Q: What does r²SCAN give for Ba5O4 (No. 87)?
A: The density is 5.69 g/cm³, the energy above competing phases is 73 meV/atom, the cohesive energy is 4.78 eV/atom and the states at Fermi level is 0.32 per eV per atom.

Experimentally, CuInSe2 (I-42d) has a cohesive energy of 3.239 eV per atom (heat of atomization). Experimentally, CuInSe2 (chalcopyrite, I-42d) has a density of 5.77 g/cm³.
Q: What does r2SCAN+rVV10 give for copper indium selenide (CuInSe2) (No. 115)?
A: The density is 5.77 g/cm³, the energy above competing phases is -31 meV/atom, the cohesive energy is 3.58 eV/atom and the states at Fermi level is 0.00 per eV per atom.

Q: What does r²SCAN give for a (110)-oriented surface of PtS-type platinum monoxide?
A: The work function is 6.19 eV.

Task: estimate the rev-vdW-DF2 result for LaAuBi2 (No. 129).
Answer: net moment 0.00 μB/atom